Simulation summary

Formula & System & Theory & Remark & Share of the named motion in the band [%] \\
\hline
bare α-quartz SiO2(0001), closed by siloxane bridges & band of the rock of CH3 bonded to C (mixed with the N-C stretch of CH3 bonded to N; C-C stretch of CH3 bonded to C; the 2nd highest in wavenumber of 4 such; one mode per cell) at the reacting site after the step Hf(NEtMe)4 → Hf(NEtMe)3* + NEtMe*, 1.4 nm² supercell & r²SCAN+rVV10 & the product may have lower forms & 28 \\